Formula; Symmetry; Case; Theory; Remark; Result
the reaction Al(hfac)(CH3)2* → Al(hfac)(CH3)* + CH3* on Ru(0001); -; hfac: hexafluoroacetylacetonate; harmonic transition-state theory on RPBE//rev-vdW-DF2; the reactant is unbound in this method, so this means little; "log10 of the forward rate constant in s⁻¹ (200 °C) 11.9; log10 of the forward rate constant in s⁻¹ (300 °C) 12.1; log10 of the forward rate constant in s⁻¹ (400 °C) 12.2"
initially bare Ag(100), after adsorbing 18.1 Br per nm²; -; removal of one surface atom as Ag(g), 1.33 nm² cell; rev-vdW-DF2//r2SCAN+rVV10; "not checked against measurements; a rebuilt layer, which a real surface needn't reach; an upper bound"; removal energy (at the easiest site found, with any ligands taken from the surface) 3.31 eV
amorphous In-Zn mixed oxide with a molar In-to-Zn ratio of 1:2; -; "In atom (bonded to 5 O; 3.98 Å from the defect) at an O vacancy holding one H (charge +1; as H on metal; the missing O was bonded to 1 In and 3 Zn; nearest metals Zn at 1.6 Å, Zn at 2.3 Å, In at 2.3 Å, Zn at 2.9 Å and Zn at 3.6 Å)"; DFT (r2SCAN); "not checked against measurements; a learned potential made the glass; includes a lasting rearrangement of the glass; without the cell's charged background, about 0.2 eV higher per unit of positive charge; with the core hole its sign may differ"; "initial-state In 1s binding-energy shift (relative to its element's mean in the defect-free film) -0.24 eV; initial-state In 1s binding-energy shift (relative to the same atom without the defect) -0.43 eV"
reaction CH3CH2CH2CH* → CH3CH2CH2C* + H* on Si-terminated ZrSi2(021) (axes c < a < b); -; -; RPBE//rev-vdW-DF2; not checked against measurements; reaction energy (each species adsorbed separately) -0.27 eV
dissociation of adsorbed AlHBr into adsorbed AlH and Br on the Al/Sc-terminated Al3Sc(111) surface; -; -; r2SCAN+rVV10//rev-vdW-DF2; the same calculation in rev-vdW-DF2 missed its lab check; activation barrier from the adsorbed reactant 0.25 eV
an interstitial O2 molecule in amorphous In-Ga-Zn oxide (In:Ga:Zn = 3:1:2); -; charge -2, as a peroxide ion, with O bonded to Ga at 2.01 Å, In at 2.27 Å, and O bonded to Ga at 2.01 Å, In at 2.42 Å; DFT (r2SCAN); "a learned potential made the glass; in a larger cell the conduction band may take its electrons"; "O-O bond length 1.473 Å; highest harmonic wavenumber of the defect's atoms, with the host held 894 cm-1; mean Bader charge of that O -0.71 e"
RuAl; No. 221; step running along the [001] direction on the (110) facet, unreconstructed, one layer high, from the vicinal (320) surface with terraces 10.5 Å wide, second lowest-energy edge termination in PBEsol at midway chemical potentials, whose least coordinated atom is Ru with 8 neighbours, with 0.5 fewer Al atoms per period than the crystal and its terraces would have; LDA on rescaled PBEsol geometries; "the same calculation in r2SCAN+rVV10 missed its lab check; the unreconstructed terrace may be unstable against steps"; "step formation energy per period (chemical potentials midway between the pure elements' limits) 1379 meV; step formation energy per length (chemical potentials midway between the pure elements' limits) 465.5 meV/Å; step formation energy per period (Ru-rich, at pure Ru's chemical potential) 1064 meV; step formation energy per period (Al-rich, at pure Al's chemical potential) 1693 meV"
dissociative attachment of a free electron to RuF2Cl (gas phase, products RuF2⁻ and Cl); -; -; B2GP-PLYP-D3(BJ)//ωB97X-D3(BJ); not checked against measurements; thermochemical threshold energy at 0 K 0.38 eV
single interstitial La atom in a-Ga2O3; -; mean over cells' lowest sites; r2SCAN+rVV10 on r2SCAN geometries; "not checked against measurements; a learned potential made the glass; a charge between them is left out, as it didn't stay on the guest"; transition level above valence band (+3/+1) 2.14 eV
Si; No. 227; periodically ordered alloy containing 1 B_Si per 32 Si lattice sites, neutral Si31B cell of symmetry I-43m, in tension along [111], other stresses relaxed; DFT (PBEsol); -; "true tensile stress (at 1% tensile strain) 1.61 GPa; true tensile stress (at 2.5% tensile strain) 4.01 GPa; true tensile stress (at 5% tensile strain) 7.96 GPa; true tensile stress (at 7.5% tensile strain) 11.7 GPa; true tensile stress (at 10% tensile strain) 15.1 GPa; true tensile stress (at 12.5% tensile strain) 17.9 GPa"
formation of BN(C(CH3)(NCH(CH3)2))(CH(CH3)2)* and H* from BHN(C(CH3)(NCH(CH3)2))(CH(CH3)2)* on the (0001) surface of cobalt; -; -; rev-vdW-DF2; not checked against measurements; reaction energy (each species adsorbed separately) -0.32 eV
the reaction Mo(NH2)Cp2* → MoCp2(NH)* + H* on Mo/N-terminated β-Mo2N(001); -; -; harmonic transition-state theory on rev-vdW-DF2; "this method missed its lab check on barriers; the program warned about an electronic state"; log10 of the backward rate constant in s⁻¹ (300 °C, per site at unit coverages) 2.1
N on O's site in amorphous In-Ga-Zn oxide (In:Ga:Zn = 2:2:1); -; at an O site originally bonded to Ga at 1.79 Å, In at 2.10 Å, In at 2.12 Å; DFT (r2SCAN); "a learned potential made the glass; not checked against measurements, and a related check on crystals missed; a single hole may be bound too weakly; one site in one model"; effective correlation energy U 1.26 eV
bulk CoCl2; R-3m; etch reaction CoCl2(s) + HI(g) → CoClI(g) + HCl(g); HSE06-D3(BJ)//r2SCAN+rVV10; only r2SCAN+rVV10 has a lab check's verdict; overall reaction energy per atom removed 2.15 eV
(22-41) twin plane in WC-type WC; -; -; DFT (PBEsol); not checked against measurements; work of separation 4.81 J/m²
organosilicate glass (SiCOH) with two methyl groups to three Si (modelled as Si27C18O45H54); -; one N2 molecule, at one cell's lowest site, centred 2.82 Å from the nearest atom of the undisturbed glass, closest contact N to H 2.68 Å; PBE0-D3(BJ) on r2SCAN+rVV10 geometries; "not checked against measurements; the glass is a bond-switching model"; solution energy (from the free gas, negative if bound) -0.24 eV
the gas-phase ligand exchange Rh(C2H4)2Cp + AlCl3 → Rh(C2H4)2Cl + AlCpCl2; -; -; r2SCAN-D4//ωB97X-D3(BJ); not checked against measurements; reaction enthalpy at 298 K 137.5 kJ/mol
clean copper (111) surface; -; "reaction SiH3(NiPr2) → SiH2(NiPr2)* + H* (SiH3(NiPr2) = (diisopropylamino)silane) at a full inhibitor layer of butanethiol (bound by BuSH → C4H9S* + ½ H2; 6.1 per nm²), less one molecule per cell,, 1.48 nm² cell, gas at 10 Pa"; transition-state theory on optB88-vdW//r2SCAN+rVV10; "not checked against measurements; with estimated vibrations"; "Arrhenius activation energy of the reaction from the adsorbed state (250 °C) 2.47 eV; log10 of the rate constant of the reaction from the adsorbed state in s⁻¹ (250 °C) -11.4; log10 of the reverse rate constant in s⁻¹ (250 °C) 8.2; log10 of the reaction probability per collision (250 °C) -23.0"
the gas-phase silylation WF6 + Si2Cl6 → W(SiCl3)F5 + SiCl3F; -; -; ωB97X-D3(BJ); -; "W-F distance (reacting bond in the first reactant) 1.84 Å; W-F Mayer bond order (reacting bond in the first reactant) 1.09; Hirshfeld charge on the W in the first reactant 0.99 e; Si-Si distance (reacting bond in the second reactant) 2.31 Å; Si-Si Mayer bond order (reacting bond in the second reactant) 0.90; Hirshfeld charge on the Si at the reaction site in the second reactant 0.24 e"
Si-N bond breaking by H2O (H3PO4-assisted, aqueous, Si3N4 cluster model Si(NH2)(OH)2-N(SiH3)2); -; 3 further explicit waters, etchant at 1 mol/L, associative path; ωB97M-V/SMD//B3LYP-D4; "this method missed its lab check; in ωB97M-V/SMD it lies below a neighboring minimum, so is no barrier from that side"; Gibbs energy of the second transition state relative to the separated reactants (H transfer, 25 °C) 5.3 kJ/mol
polar orthorhombic (Pca21) Hf0.5Zr0.5O2; -; (001) film at 0% biaxial strain, one quasi-random Hf16Zr16O64 cell; HSE06 on r2SCAN+rVV10 geometries; not checked against measurements; calculated band gap 5.7 eV
gas-phase dissociative ionization e⁻ + GaHMe2 → GaHMe⁺ + CH3 + 2 e⁻; -; -; B2GP-PLYP-D3(BJ)//ωB97X-D3(BJ); not checked against measurements; thermochemical threshold energy at 0 K 9.56 eV
reaction Me-amd* → CH3NC(CH2)NCH3* + H* on Si-terminated IrSi(011) (axes b < a < c); -; Me-amd: N,N'-dimethylacetamidinate; RPBE//rev-vdW-DF2; not checked against measurements; reaction energy (each species adsorbed separately) 1.13 eV
amorphous In-Ga-Zn oxide (In:Ga:Zn = 5:1:3); -; "In atom (bonded to 6 O; 2.53 Å from the defect) (the lower in coupling of 2 such) at interstitial H (charge +1; as a hydroxyl; nearest metals In at 2.5 Å, In at 2.5 Å, In at 3.0 Å, In at 3.0 Å and In at 3.0 Å)"; HSE06 on r2SCAN geometries; "such values missed their lab check, which had only other elements; a learned potential made the glass"; quadrupole coupling C_Q of ¹¹⁵In -232 MHz